We ran ωB97M-V/SMD//B3LYP-D4 on Si–N bond cleavage in the silicon oxynitride cluster model Si(OSiH₃)₂(OH)-NHSiH₃ by HF together with H₃O⁺ in aqueous solution (with 3 extra water molecules treated explicitly, 1 mol L⁻¹ preassembled etchant, via an associative pathway) (remark: this method missed its lab check) and found that its ΔG(separated reactants → reactant complex) at 25 °C is 15.8 kJ mol⁻¹, its Gibbs free energy difference ΔG at 25 °C of transition state 1 (Si-F formation accompanied by H transfer) with respect to the sum of the isolated reactants is 27.4 kJ mol⁻¹, its ΔG(INT) vs. separated reactants (adduct, 25 °C) is -14.7 kJ mol⁻¹, its ΔG‡(TS2) with respect to the separated reactants for Si–N bond scission at 25 °C is 2.3 kJ mol⁻¹ and its ΔG of the product complex vs. separated reactants (25 °C) is -57.6 kJ mol⁻¹.
When Si-N bond breaking by acid hydrolysis (H₃O⁺ in water, Si3N4 cluster model Si(NH₂)₂(OH)-NH₂) (microsolvated by 3 extra waters, 1 mol/L etchant, associative route) is calculated with LC-ωPBE-D3(BJ)/SMD//B3LYP-D4 (remark: this method missed its lab check), the ΔG(separated reactants → reactant complex) at 25 °C is -21.9 kJ mol⁻¹, the first transition-state free energy referenced to the reactants at infinite separation (silicon–oxygen bond formation, 25 °C) is 0.2 kJ mol⁻¹, the free energy at 25 °C of the second activated complex (3 hydrogen transfers) relative to the sum of the individual reactant free energies is -8.0 kJ mol⁻¹, the free energy of intermediate 2 (an adduct) with respect to the isolated reactants at 25 °C is -85.7 kJ mol⁻¹, the free energy at 25 °C of the third activated complex (cleavage of the Si-N bond) with the separated reactants taken as zero is -47.0 kJ mol⁻¹ and the ΔG of the product complex vs. separated reactants (25 °C) is -127.6 kJ mol⁻¹.
We ran ωB97M-V/SMD//B3LYP-D4 on the aqueous cleavage of the Ge-Si bond of Ge(OSiH3)2(SiH3)-SiH3 (a cluster model of SiGe under its native oxide) by OH⁻ (3 further explicit waters, etchant at 1 mol/L, associative path) (remark: this method missed its lab check) and found that its ΔG(separated reactants → reactant complex) at 25 °C is 27.1 kJ mol⁻¹, its Gibbs free energy difference ΔG at 25 °C of transition state 1 (Ge-O formation accompanied by H transfer) with respect to the sum of the isolated reactants is 29.4 kJ mol⁻¹, its Gibbs energy change from the separated reactants to the first intermediate (adduct) at 25 °C is -5.2 kJ mol⁻¹, its Gibbs energy of the 2nd intermediate with respect to the infinitely separated reactants at 25 °C (bond ruptured, new group attached to the centre) is 66.7 kJ mol⁻¹, its Gibbs energy ΔG of transition state 3 (hydrogen transfer step) with respect to infinitely separated reactants at 25 °C is 68.8 kJ mol⁻¹ and its ΔG of the product complex vs. separated reactants (25 °C) is -26.2 kJ mol⁻¹.
We ran ωB97M-V/SMD//B3LYP-D4 on the Ga-P bond-breaking step in wet etching of GaP (modeled by the Ga(OH)₂(H₂O)-PH₂ cluster) by liquid water (2 extra explicit H2O, pure water, hydrolysis reaction) (remark: this method missed its lab check; includes the metal's uptake of water; the metal may hold too few waters) and found that its ΔG(separated reactants → reactant complex) at 25 °C is -1.0 kJ mol⁻¹, its free energy of activation for step 1 (hydrogen transfer) relative to the separate reactants at 25 °C is 69.5 kJ mol⁻¹, its Gibbs free energy of the intermediate (bond intact, no new ligand other than water on the metal) relative to the separated reactants at 25 °C is 23.9 kJ mol⁻¹ and its ΔG of the product complex vs. separated reactants (25 °C) is -5.1 kJ mol⁻¹.
When the aqueous oxidation of the Ge-Si bond of GeH(GeH3)(SiH3)-SiH3 (a cluster model of SiGe) by peracetic acid (3 further explicit waters, etchant at 1 mol/L, one-step oxidation) is calculated with ωB97M-V/C-PCM//B3LYP-D4 (remark: this method missed its lab check), the ΔG(separated reactants → reactant complex) at 25 °C is 37.1 kJ mol⁻¹, the Gibbs energy of the transition state relative to the separated reactants (Ge-O forms, Si-O forms, Ge-Si breaks, O-O breaks and H transfer, 25 °C) is 130.6 kJ/mol and the ΔG of the product complex vs. separated reactants (25 °C) is -382.9 kJ mol⁻¹.
We ran ωB97M-V/SMD//B3LYP-D4 on the aqueous oxidation of the Si-H bond of Si(SiH3)(PH2)(OH)-H (a cluster model of silicon with phosphorus) by peracetic acid (stepwise oxidation mechanism, 3 additional explicit waters, etchant concentration 1 mol/L) (remark: this method missed its lab check) and found that its ΔG(separated reactants → reactant complex) at 25 °C is 18.1 kJ mol⁻¹, its ΔG(separated reactants → TS1) for Si-O formation with 2 H transfers at 25 °C is 79.2 kJ mol⁻¹, its ΔG(INT) vs. separated reactants (adduct, 25 °C) is 72.7 kJ mol⁻¹, its G_rel of TS2 (H–O formation + Si–H scission + O–O scission + H transfer, 25 °C, zero at isolated reactants) is 117.3 kJ mol⁻¹ and its ΔG of the product complex vs. separated reactants (25 °C) is -424.9 kJ mol⁻¹.
We ran PBE0-D3(BJ)/SMD//B3LYP-D4 on the wet-etch step in which aqueous HF₂⁻ cleaves the Ge-H bond of the Ge cluster model GeH₂(GeH₃)-H (3 additional explicit water molecules, 1 M etchant, direct pathway without adduct formation) (remark: this method missed its lab check) and found that its ΔG(separated reactants → reactant complex) at 25 °C is 29.6 kJ mol⁻¹, its relative Gibbs free energy of the TS for Ge–F formation, Ge–H cleavage and H transfer at 25 °C (separated reactants = 0) is 130.9 kJ mol⁻¹ and its ΔG of the product complex vs. separated reactants (25 °C) is 36.8 kJ mol⁻¹.
We ran PBE0-D3(BJ)/SMD//B3LYP-D4 on the aqueous cleavage of the Ga-O bond of Ga(OH)2(H2O)-OGa(OH)2(H2O) (a cluster model of Ga2O3) by H2O2 (keeping its O-O bond) (3 further explicit waters, etchant at 1 mol/L, a path on which the metal first binds the new group) (remark: this method missed its lab check; includes the metal's uptake of water; the metal may hold too few waters; forms with a further bridge, which can be much lower, were left out) and found that its ΔG(separated reactants → reactant complex) at 25 °C is -10.3 kJ mol⁻¹, its free energy of intermediate 1 (bond not yet cleaved, new ligand other than water bound to the metal) at 25 °C with respect to the separated reactants is 9.2 kJ mol⁻¹, its second-intermediate free energy referenced to the free reactants (bond not yet broken, entering group other than water bonded to the metal, 25 °C) is -6.7 kJ mol⁻¹, its free energy at 25 °C of the third activated complex (cleavage of the Ga-O bond) with the separated reactants taken as zero is 31.0 kJ mol⁻¹ and its ΔG of the product complex vs. separated reactants (25 °C) is 8.4 kJ mol⁻¹.
When Si–Si bond cleavage in the SiGe cluster model SiH₂(OH)-Si(SiH₃)(GeH₃)₂ by F⁻ in aqueous solution (microsolvated by 3 extra waters, 1 mol/L etchant, associative route) is calculated with ωB97M-V/C-PCM//B3LYP-D4 (remark: this method missed its lab check), the ΔG(separated reactants → reactant complex) at 25 °C is 24.2 kJ mol⁻¹, the first transition-state free energy referenced to the reactants at infinite separation (silicon–fluorine bond formation, 25 °C) is 38.7 kJ mol⁻¹, the Gibbs energy change from the separated reactants to the first intermediate (adduct) at 25 °C is 26.3 kJ mol⁻¹, the free energy of the Si–Si cleavage transition state TS2 at 25 °C relative to the reactants at infinite separation is 36.2 kJ mol⁻¹, the Gibbs energy of the 2nd intermediate with respect to the infinitely separated reactants at 25 °C (bond ruptured, new group attached to the centre) is 0.2 kJ mol⁻¹ and the Gibbs energy ΔG of transition state 3 (hydrogen transfer step) with respect to infinitely separated reactants at 25 °C is 17.0 kJ mol⁻¹.
When the aqueous cleavage of the Al-N bond of [Al(OH)3-NH2]⁻ (a cluster model of AlN in an alkali) by F⁻ (explicit solvation by 3 further H2O, 1 mol dm⁻³ etchant, mechanism in which the metal first coordinates the new ligand) is calculated with ωB97M-V/C-PCM//B3LYP-D4 (remark: this method missed its lab check; continuum solvation is poor at so high a charge; includes the metal's uptake of water; the metal may hold too few waters), the ΔG(separated reactants → reactant complex) at 25 °C is -5.1 kJ mol⁻¹, the first transition-state free energy referenced to the reactants at infinite separation (aluminum–fluorine bond formation, 25 °C) is 48.1 kJ mol⁻¹, the relative free energy of the pre-cleavage intermediate carrying a new non-aqua ligand on the metal (25 °C, sum of isolated reactants set to zero) is -3.8 kJ mol⁻¹, the ΔG‡(TS2) with respect to the separated reactants for Al–N bond scission at 25 °C is 7.3 kJ mol⁻¹ and the ΔG of the product complex vs. separated reactants (25 °C) is -12.2 kJ mol⁻¹.
We ran PBE0-D3(BJ)/SMD//B3LYP-D4 on the reaction of PO(OH)₂-OSi(OH)₃ (phosphosilicate glass model cluster) with HF₂⁻ in water to break the P–O bond (microsolvated by 3 extra waters, 1 mol/L etchant, associative route) (remark: this method missed its lab check) and found that its ΔG(separated reactants → reactant complex) at 25 °C is -36.6 kJ mol⁻¹, its Gibbs free energy difference ΔG at 25 °C of transition state 1 (P-F formation accompanied by H transfer) with respect to the sum of the isolated reactants is 76.5 kJ mol⁻¹, its ΔG(INT) vs. separated reactants (adduct, 25 °C) is 57.9 kJ mol⁻¹, its Gibbs energy change from the separated reactants to transition state 2 (P–O bond scission accompanied by 3 hydrogen transfers) at 25 °C is 78.2 kJ mol⁻¹ and its ΔG of the product complex vs. separated reactants (25 °C) is -29.2 kJ mol⁻¹.
When the Si–Si oxidation reaction between the HO₂⁻ anion and the Si(SiH₃)(OH)₂–SiH₃ molecular cluster model of silicon in water (stepwise oxidation mechanism, 3 additional explicit waters, etchant concentration 1 mol/L) is calculated with r2SCAN-D4/SMD//B3LYP-D4 (remark: this method missed its lab check), the ΔG(separated reactants → reactant complex) at 25 °C is -23.1 kJ mol⁻¹, the first transition-state free energy referenced to the reactants at infinite separation (silicon–oxygen bond formation, 25 °C) is 11.3 kJ mol⁻¹, the ΔG(INT) vs. separated reactants (adduct, 25 °C) is -4.1 kJ mol⁻¹, the Gibbs energy at 25 °C of the 2nd TS (forming bond Si–O, breaking bonds Si–Si and O–O, 3 hydrogen transfers) minus that of the separated reactants is -15.6 kJ mol⁻¹ and the ΔG of the product complex vs. separated reactants (25 °C) is -556.3 kJ mol⁻¹.
We ran ωB97M-V/SMD//B3LYP-D4 on the aqueous-phase reaction of the [B(OH)F₂-F]⁻ anion with water to break the B-F bond (3 further explicit waters, in pure water, dissociative path) (remark: this method missed its lab check) and found that its ΔG(separated reactants → reactant complex) at 25 °C is 15.4 kJ mol⁻¹, its ΔG of INT relative to isolated reactants at 25 °C (bond broken, vacated site empty) is 83.7 kJ mol⁻¹ and its ΔG of the product complex vs. separated reactants (25 °C) is 38.2 kJ mol⁻¹.
We ran PBE0-D3(BJ)/SMD//B3LYP-D4 on Si-O cleavage by aqueous HO₂⁻ (O-O bond preserved) in a Si(OH)₃-OSi(OH)₃ cluster representing SiO₂ (microsolvated by 3 extra waters, 1 mol/L etchant, associative route) (remark: this method missed its lab check) and found that its ΔG(separated reactants → reactant complex) at 25 °C is -31.7 kJ mol⁻¹, its Gibbs free energy difference ΔG at 25 °C of transition state 1 (Si-O formation accompanied by H transfer) with respect to the sum of the isolated reactants is 16.2 kJ mol⁻¹, its ΔG(INT) vs. separated reactants (adduct, 25 °C) is -2.7 kJ mol⁻¹, its ΔG‡(TS2) with respect to the separated reactants for Si–O bond scission at 25 °C is 32.9 kJ mol⁻¹ and its ΔG of the product complex vs. separated reactants (25 °C) is -2.9 kJ mol⁻¹.
When the cleavage of the Si–N bond of the silicon nitride cluster model Si(NH₂)F₂-N(SiH₃)₂ by H₃PO₄ in aqueous solution (microsolvated by 3 extra waters, 1 mol/L etchant, associative route) is calculated with LC-ωPBE-D3(BJ)/SMD//B3LYP-D4 (remark: this method missed its lab check), the ΔG(separated reactants → reactant complex) at 25 °C is 31.2 kJ mol⁻¹, the Gibbs free energy difference ΔG at 25 °C of transition state 1 (Si-O formation accompanied by H transfer) with respect to the sum of the isolated reactants is 35.5 kJ mol⁻¹, the Gibbs energy change from the separated reactants to the first intermediate (adduct) at 25 °C is 24.0 kJ mol⁻¹, the free energy of intermediate 2 (an adduct) with respect to the isolated reactants at 25 °C is -19.9 kJ mol⁻¹, the ΔG‡ for Si-O bond formation via TS3 measured from the separated reactants at 25 °C is -15.7 kJ mol⁻¹ and the Gibbs free energy change for forming the third intermediate (adduct) from the isolated reactants at 25 °C is -29.1 kJ mol⁻¹.
When the aqueous cleavage of the Sn-O bond of Sn(OH)3-OGa(OH)2(H2O) (a cluster model of an oxide of In, Ga, Zn or Sn, such as IGZO or ITO) by HF with H3O⁺ (3 additional explicit water molecules, 1 M preassociated etchant, incoming ligand binds to the metal first) is calculated with r2SCAN-D4/SMD//B3LYP-D4 (remark: this method missed its lab check; includes the metal's uptake of water; the metal may hold too few waters; forms with a further bridge, which can be much lower, were left out), the ΔG(separated reactants → reactant complex) at 25 °C is -90.7 kJ mol⁻¹, the first transition-state free energy referenced to the reactants at infinite separation (tin–fluorine bond formation, 25 °C) is -57.8 kJ mol⁻¹, the free energy of intermediate 1 (bond not yet cleaved, new ligand other than water bound to the metal) at 25 °C with respect to the separated reactants is -120.5 kJ mol⁻¹, the second-intermediate free energy referenced to the free reactants (bond not yet broken, entering group other than water bonded to the metal, 25 °C) is -72.4 kJ mol⁻¹, the free energy at 25 °C of the third activated complex (cleavage of the Sn-O bond) with the separated reactants taken as zero is -68.7 kJ mol⁻¹ and the ΔG of the product complex vs. separated reactants (25 °C) is -114.7 kJ mol⁻¹.
We ran ωB97M-V/SMD//B3LYP-D4 on the aqueous cleavage of the Ge-O bond of Ge(OH)3-OGeH3 (a cluster model of GeO2) by acid hydrolysis with H3O⁺ (3 further explicit waters, etchant at 1 mol/L, associative path) (remark: this method missed its lab check; probably too high, as the hydronium must stay beside the bond) and found that its ΔG(separated reactants → reactant complex) at 25 °C is 33.1 kJ mol⁻¹, its Gibbs free energy difference ΔG at 25 °C of transition state 1 (Ge-O formation accompanied by H transfer) with respect to the sum of the isolated reactants is 37.8 kJ mol⁻¹, its ΔG(INT) vs. separated reactants (adduct, 25 °C) is 33.6 kJ mol⁻¹, its Gibbs energy change from the separated reactants to transition state 2 (Ge–O bond scission accompanied by 2 hydrogen transfers) at 25 °C is 54.0 kJ mol⁻¹ and its ΔG of the product complex vs. separated reactants (25 °C) is 35.2 kJ mol⁻¹.
When Si-Br bond breaking in SiH₃-Br (etchant: HF, solvent: water) (microsolvated by 3 extra waters, 1 mol/L etchant, associative route) is calculated with LC-ωPBE-D3(BJ)/SMD//B3LYP-D4 (remark: this method missed its lab check), the ΔG(separated reactants → reactant complex) at 25 °C is 24.8 kJ mol⁻¹, the ΔG(separated reactants → TS1) for Si-F formation with 2 H transfers at 25 °C is 27.0 kJ mol⁻¹, the ΔG(INT) vs. separated reactants (adduct, 25 °C) is -1.5 kJ mol⁻¹ and the ΔG of the product complex vs. separated reactants (25 °C) is -22.7 kJ mol⁻¹.
When Si-O bond breaking by HF(aq) in SiO₂ modeled as a Si(OSiH₃)(OH)₂-OSiH₃ cluster (microsolvated by 3 extra waters, 1 mol/L etchant, associative route) is calculated with ωB97M-V/C-PCM//B3LYP-D4 (remark: this method missed its lab check), the ΔG(separated reactants → reactant complex) at 25 °C is 25.0 kJ mol⁻¹, the ΔG(separated reactants → TS1) for Si-F formation with 2 H transfers at 25 °C is 63.7 kJ mol⁻¹, the Gibbs energy change from the separated reactants to the first intermediate (adduct) at 25 °C is 49.6 kJ mol⁻¹, the free energy of intermediate 2 (an adduct) with respect to the isolated reactants at 25 °C is 42.0 kJ mol⁻¹, the free energy at 25 °C of the third activated complex (cleavage of the Si-O bond) with the separated reactants taken as zero is 43.9 kJ mol⁻¹ and the ΔG of the product complex vs. separated reactants (25 °C) is 12.9 kJ mol⁻¹.
We ran LC-ωPBE-D3(BJ)/SMD//B3LYP-D4 on the breaking of the Si–N bond by an aqueous OH⁻ ion in a Si(OSiH₃)(NH₂)₂-NHSiH₃ cluster representing silicon oxynitride (microsolvated by 3 extra waters, 1 mol/L etchant, associative route) (remark: this method missed its lab check) and found that its ΔG(separated reactants → reactant complex) at 25 °C is 30.1 kJ mol⁻¹, its first transition-state free energy referenced to the reactants at infinite separation (silicon–oxygen bond formation, 25 °C) is 61.7 kJ mol⁻¹, its Gibbs energy change from the separated reactants to the first intermediate (adduct) at 25 °C is 18.9 kJ mol⁻¹, its relative Gibbs energy of TS2 (hydrogen transfer, 25 °C, separated reactants as zero) is 54.5 kJ mol⁻¹, its free energy of intermediate 2 (an adduct) with respect to the isolated reactants at 25 °C is 55.9 kJ mol⁻¹ and its ΔG of the product complex vs. separated reactants (25 °C) is -15.0 kJ mol⁻¹.
We ran ωB97M-V/SMD//B3LYP-D4 on the aqueous reaction SiF₂NH(SiH₂NH)₂ (ring cluster model of silicon nitride) + HF with Si–N cleavage at SiF₂-NH (microsolvated by 3 extra waters, 1 mol/L etchant, associative route) (remark: this method missed its lab check) and found that its ΔG(separated reactants → reactant complex) at 25 °C is 32.0 kJ mol⁻¹, its Gibbs free energy difference ΔG at 25 °C of transition state 1 (Si-F formation accompanied by H transfer) with respect to the sum of the isolated reactants is 49.2 kJ mol⁻¹, its Gibbs energy change from the separated reactants to the first intermediate (adduct) at 25 °C is 11.8 kJ mol⁻¹, its free energy at 25 °C of the second activated complex (2 hydrogen transfers) relative to the sum of the individual reactant free energies is 33.3 kJ mol⁻¹, its free energy of intermediate 2 (an adduct) with respect to the isolated reactants at 25 °C is -14.0 kJ mol⁻¹ and its ΔG‡ for Si-O bond formation via TS3 measured from the separated reactants at 25 °C is 7.2 kJ mol⁻¹.
When the H₂O₂-induced oxidation in water of the Si–Ge linkage in a SiH(SiH₃)₂–GeH₃ cluster representing SiGe (stepwise oxidation mechanism, 3 additional explicit waters, etchant concentration 1 mol/L) is calculated with r2SCAN-D4/SMD//B3LYP-D4 (remark: this method missed its lab check), the ΔG(separated reactants → reactant complex) at 25 °C is 32.2 kJ mol⁻¹, the ΔG(INT) vs. separated reactants (adduct, 25 °C) is 90.2 kJ mol⁻¹, the Gibbs energy of the second transition state relative to the separated reactants (Ge-O forms, Si-Ge breaks, O-O breaks and 2 H transfers, 25 °C) is 95.7 kJ/mol and the ΔG of the product complex vs. separated reactants (25 °C) is -372.2 kJ mol⁻¹.
We ran LC-ωPBE-D3(BJ)/SMD//B3LYP-D4 on aqueous Hf–N bond scission via acid hydrolysis with H₃O⁺ in a Hf(OH)₃-NHHf(OH)₃ cluster representing the oxidized surface of hafnium nitride (3 additional explicit water molecules, 1 M etchant, hydrolysis) (remark: this method missed its lab check; includes the metal's uptake of water; the metal may hold too few waters; forms with a further bridge, which can be much lower, were left out) and found that its ΔG(separated reactants → reactant complex) at 25 °C is -178.8 kJ mol⁻¹ and its ΔG of the product complex vs. separated reactants (25 °C) is -245.7 kJ mol⁻¹.
When the aqueous cleavage of the Si-F bond of Si(OSiH3)(OH)2-F (a cluster model of fluorinated SiO2) by OH⁻ (microsolvated by 3 extra waters, 1 mol/L etchant, associative route) is calculated with DLPNO-CCSD(T)/CBS//B3LYP-D4 plus ωB97M-V/SMD solvation (remark: this method missed its lab check), the ΔG(separated reactants → reactant complex) at 25 °C is -22.6 kJ mol⁻¹, the ΔG(separated reactants → TS1) for Si-O formation with 2 H transfers at 25 °C is 33.0 kJ mol⁻¹, the ΔG(INT) vs. separated reactants (adduct, 25 °C) is -25.0 kJ mol⁻¹, the ΔG‡(TS2) with respect to the separated reactants for Si–F bond scission at 25 °C is -12.7 kJ mol⁻¹ and the ΔG of the product complex vs. separated reactants (25 °C) is -34.9 kJ mol⁻¹.